Simulation summary

With MACE-MPA-0 (machine-learned potential), we obtain for orthorhombic NiCoFe10Mn2 in Amm2, No. 38 a GH of 52.62 GPa, a VRH Young's modulus of 138.7 GPa, a frequency of the highest optical mode at Γ in the computed cell of 233.4 cm^-1, an isotropic Poisson ratio (VRH) of 0.318, an aggregate compressional wave velocity VP of 4.908 km/s and a polycrystalline shear wave velocity of 2.536 km/s.

Calculations on NaSr2O6I in Fm-3m with MACE-MPA-0 (machine-learned potential) yield a GH of 50.19 GPa, a VRH Young's modulus of 124.5 GPa, an elastic tensor component C11 of 163.9 GPa, an elastic tensor component C12 of 37.69 GPa, an elastic tensor component C44 of 43.06 GPa and an isotropic Poisson ratio (VRH) of 0.240.